DFT results

## AgAlSeS (I2_12_12_1, no. 24), 1/1 SL
PW91 results
calculated bandgap energy: 1.56 eV

## zirconium nitride (ZrN) (P6_3/mmc, no. 194)
LAK results
calculated bandgap energy: 0.00 eV
experimental value: ZrN (NaCl type, Fm-3m): band gap 0 eV (a metal, no gap)

## ordered Hf0.5Zr0.5 (P-6m2, no. 187), 1/1 SL
r²SCAN+SOC results
calculated bandgap energy: 0.00 eV

## PdTeSe (P3m1, no. 156)
DFT (PBEsol) results
calculated bandgap energy: 0.00 eV